Simulation summary

Task: estimate the optB88-vdW//rev-vdW-DF2 result for N$_2$O* → N$_2$* + O* on Mo(110) already carrying 1.8 × 10¹⁴ CH$_2$CHCHCH$_2$/cm² (1.12 nm² cell) (remark: the same calculation in rev-vdW-DF2 missed its lab check on clean surfaces' barriers; the layer has a lower arrangement that the search missed; the layer rearranges into a higher form than its reference, and a lower one may exist; no saddle, as the path falls straight to the products; the top lies below the separated reactants or products).
Answer: proposed-path E$_{max}$ relative to infinitely separated product adsorbates 3.20 eV and E$_{max}$(proposed path) − E(gas-phase reactant) -3.05 eV